A surface Zr atom (bonded to 6 O, and to O of the adsorbate; 1.6 Å below the adsorbate-free surface's top heavy atom) beside intact adsorbed Mo(CO)6 on hydroxylated monoclinic ZrO2(-111), with 4.5 bridging OH per nm² (coverage 0.75 per nm²) was studied in r2SCAN+rVV10, where its smallest bonded Zr–O distance equals 1.99 Å, its longest Zr–O bond equals 2.32 Å and its zirconium–oxygen bond distance to the adsorbate equals 2.61 Å.